Calculated properties

formula & space group & system & functional & remark & result \\
\hline
TiVBr$_{6}$ & P$\bar{3}$1m, #162 & - & PBEsol+SOC & - & largest on-site spin moment 2.183 μB; maximum absolute local orbital moment 0.018 μB \\
MnGa2S4 & I-4 & - & MGGAC & - & largest on-site spin moment 4.460 μB \\
NaMnCl3 & R-3 & +3% biaxial strain in the (11-20) plane, other dimensions held & DFT (PBEsol) & - & largest on-site spin moment 4.467 μB; energy relative to the unstrained structure 7.762 meV atom⁻¹; mean in-plane normal stress in the tension-positive convention 1.690 GPa \\
CoZnI$_{3}$Br & P1, #1 & - & r2SCAN+D3(BJ) & - & largest on-site spin moment 2.482 μB \\
gadolinium oxyfluoride (GdOF) & P4/nmm, #129 & - & DFT (PBEsol) & - & largest on-site spin moment 6.864 μB \\
Ba2FeAg & R3m & - & HSE06 hybrid DFT & - & largest on-site spin moment 3.375 μB \\
LaMoO$_{4}$ & C2/c, #15 & - & PBEsol+U & - & largest on-site spin moment 0.869 μB \\
CdI2-type VI2 & P-3m1 & +3% uniaxial strain along [1-100] & r2SCAN+rVV10 & - & largest on-site spin moment 2.819 μB; energy relative to the unstrained structure 4.860 meV atom⁻¹; uniaxial normal stress (compression negative) 1.621 GPa \\
PdRuF6 & R-3 & -1% biaxial strain in the (0001) plane & HSE06 hybrid DFT & - & largest on-site spin moment 1.719 μB \\
Cs$_{2}$KCuF$_{6}$ double perovskite & - & (111)-plane biaxial strain: -2.4%, cell clamped out of plane & r2SCAN+rVV10 & - & largest on-site spin moment 1.234 μB; energy relative to the unstrained structure 6.906 meV atom⁻¹; mean in-plane normal stress in the tension-positive convention -2.823 GPa \\
ordered MnS$_{0.25}$Te$_{0.75}$ & R3m, #160 & - & HSE06 hybrid DFT & not the ground state & largest on-site spin moment 4.679 μB \\
CaCo2O6 & P-31m & +2.25% uniaxial strain along [11-20] & HSE06 hybrid DFT & doubtful: the cells may be in different spin or electronic states, so their differences needn't come from the stated change & largest on-site spin moment 0.985 μB; energy relative to the unstrained structure -25.65 meV atom⁻¹; uniaxial normal stress (compression negative) 0.057 GPa \\